SOGGA gives U2NBiSe2 (No. 115) a magnetization M of 0.8 μ_B/atom.
r2SCAN predicts that CdZn4Se3Te2 (Cm) has an electron band mass of 0.11 m0.
PET-OMat-S (machine-learned potential) gives Ag2CdSiSe2Te2 (No. 8) a G_H of 14.40 GPa, a Young's modulus E in the Hill approximation of 38.74 GPa, a Γ-point frequency of the computational cell's topmost phonon branch of 370.9 cm^-1, a ΔE vs. Fmm2 order of -2.286 meV/atom, a Hill-averaged Poisson ratio of 0.345 and a longitudinal wave velocity of the polycrystalline aggregate of 3.344 km/s.
r2SCAN predicts that 4H-ZnS has a median optical transition energy of 6.842 eV.
PBEsol predicts that Co2Pd6Ni (No. 69) ((001) in-plane biaxial strain of +1.5%, no out-of-plane cell relaxation) has a mean density of states in a window of roughly ±0.2 eV centred on E_F of 1.083 states/eV per atom, a spin polarization ratio near the Fermi energy of -66.62 %, a max. atomic spin moment m_s of 2.053 μB, a strain energy of 7.925 meV/atom and a mean in-plane normal stress in the tension-positive convention of 6.147 GPa.
PBEsol+DMFT gives CrFe5Pd2 (I4/mmm) (on the lattice of CrFe5Cu2) a largest screened d-shell local moment in the paramagnetic phase of 1.040 μB, a maximum instantaneous local moment of a d shell of 2.058 μB and a QP mass enhancement of 2.213.
SCAN+rVV10 predicts that KAgMnCl6 (No. 149) has a magnetization M of 0.3 μ_B/atom.
GFN1-xTB (tight binding) predicts that Pd7Ge (No. 225) ((001) plane strained biaxially by +2.4%) has a strain energy of 1.008 meV/atom and a mean in-plane normal stress in the tension-positive convention of 0.938 GPa.
PBEsol predicts that ErNiGa5 (No. 123) (keeping the ScNiGa5 lattice) has a magnetization M of 0.3 μ_B/atom.
HSE06+D3 predicts that C4Br4S3 (P-1) (+1.5% biaxial strain in the (010) plane, other dimensions held) has a calculated lowest direct bandgap of 2.805 eV.
rVV10 predicts that C3H5ClN2S (P21/c) has a calculated E_g of 3.9 eV.
BLYP predicts that ordered ScTiP0.5Sb0.5 (No. 107) (remark: doubtful: it includes the strain energy of another functional's geometry) has a ΔE_f of -0.8 eV per atom.